Q: What does PBE give for BeZn3O4 (space group P3m1)?
A: The harmonic average of the effective mass of holes over crystal directions is 0.756 m_e.

Q: What does PBEsol give for HfP2S6 (space group Fdd2)?
A: The harmonic average of the effective mass of holes over crystal directions is 1.494 m_e.

Task: estimate the LDA result for SnPbO3 (space group Amm2) (biaxially strained by -3.6% in the (001) plane).
Answer: harmonic average of the effective mass of holes over crystal directions 0.662 m_e and average in-plane stress (tensile positive) -12.35 GPa

Task: estimate the r2SCAN+rVV10 result for Ba3MgNb2O9 (space group P-3m1) (-2.4% uniaxial strain along [0001]).
Answer: harmonic average of the effective mass of holes over crystal directions 1.362 m_e